{"formula": "tetragonal PbBiScO6", "sg": "P42nm", "xc": "an optimally tuned hybrid (PBE-based)", "SR exact-exchange weight from optimal tuning [%]": 20.3, "spread of the Wannier function used for tuning [Å²]": 0.97}
{"formula": "orthorhombic SiBCP", "sg": "Pmm2", "xc": "r²SCAN+rVV10", "bulk modulus B [GPa]": 197}
{"formula": "trigonal YSiBO5", "sg": "P3121", "xc": "r2SCAN meta-GGA", "bulk modulus B [GPa]": 159}
{"formula": "orthorhombic scandium(III) telluride", "sg": "Fddd", "xc": "r2SCAN meta-GGA", "net magnetic moment μ [Bohr magnetons per atom]": 0.00}
{"formula": "(0001) rhombohedral CuTaO3 surface", "sg": "R-3", "xc": "r2SCAN meta-GGA", "surface energy per unit area [J m-2]": 0.20}
{"formula": "In2SCl4", "sg": "P-1", "xc": "HSE06 hybrid DFT", "computed E_gap [eV]": 3.55}
{"formula": "VSbO5", "sg": "P41212", "xc": "r²SCAN+U", "net magnetic moment μ [Bohr magnetons per atom]": 0.00}
{"formula": "tetragonal Ag2CuPSe4", "sg": "I-4", "xc": "the study of doping limits (r²SCAN, against HSE06's band edges)", "p-type dopability limit above the valence band edge [eV]": -0.14, "n-type doping limit (E_CBM − EF) [eV]": 0.74}
{"formula": "monoclinic TiW2O5(PO4)2", "sg": "P21", "case": "element: W", "xc": "r²SCAN, initial state alone", "mean initial-state EB(W 4f7/2) [eV]": 32.88, "initial-state ΔEB of W 4f7/2 (max − min over sites) [eV]": 2.34}
{"formula": "monoclinic europium molybdate", "case": "neutral molybdenum vacancy", "xc": "r²SCAN+U", "change in total supercell magnetisation on introducing a vacancy [μ_B]": -2}
{"formula": "triclinic Lu4Sn3O12", "sg": "P-1", "xc": "r2SCAN meta-GGA", "bulk modulus B [GPa]": 179}
{"formula": "monoclinic Ba6In2O", "sg": "C2/m", "xc": "r²SCAN+rVV10", "calculated density [g/cm^3]": 5.07, "formation energy with respect to competing phases [meV per atom]": 28, "energy of cohesion [eV/atom]": 3.32, "density of states at the Fermi level [per eV per atom]": 0.76}
{"formula": "(110) tetragonal Y5Os4Ge10 surface", "sg": "P4/mbm", "xc": "r2SCAN meta-GGA", "workfunction [eV]": 3.65}
{"formula": "tetragonal Ti2Ge", "sg": "P4/nmm", "xc": "r2SCAN meta-GGA", "shear modulus [GPa]": 57, "Young's modulus (Y) [GPa]": 150}
{"formula": "monoclinic Mn31SbO32", "sg": "Cm", "xc": "r²SCAN+U", "enthalpy of formation [eV/atom]": -1.89}
{"formula": "vulcanite CuTe", "sg": "Pmmn", "case": "(001) surface", "xc": "r²SCAN+D4", "workfunction [eV]": 4.63}
{"formula": "rhombohedral Zn3Al4O9", "sg": "R3m", "xc": "HSE06 hybrid DFT", "V/N [Å3/atom]": 10.0}
{"formula": "(0001) hexagonal SrNbON surface", "sg": "P63mc", "xc": "r2SCAN meta-GGA", "remark": "may be polar", "surface energy per unit area [J m-2]": 0.97}
{"formula": "orthorhombic LiGeB6", "sg": "Cmce", "xc": "r2SCAN meta-GGA", "bulk modulus B [GPa]": 161}
{"formula": "hexagonal CaNi4B", "sg": "P6/mmm", "xc": "DFT (PBEsol)", "net magnetic moment μ [Bohr magnetons per atom]": 0.00}
{"formula": "tetragonal Zr2CuAu3In2", "sg": "P-4m2", "xc": "HSE06 hybrid DFT", "calculated density [g/cm^3]": 11.82}
{"formula": "Fe13O20", "sg": "P21/c", "xc": "r2SCAN meta-GGA", "bulk modulus B [GPa]": 202}
{"formula": "tetragonal ZrTaSi2AsSe", "sg": "P4/nmm", "xc": "r2SCAN meta-GGA", "net magnetic moment μ [Bohr magnetons per atom]": 0.00}
{"formula": "(112) monoclinic Ca2BiSbO6 surface", "sg": "P21/c", "xc": "G₀W₀@r²SCAN, with the vacuum from r²SCAN", "G₀W₀ ionization energy (IE) of the lowest-energy facet [eV]": 6.37, "G0W0 electron affinity [eV]": 2.32}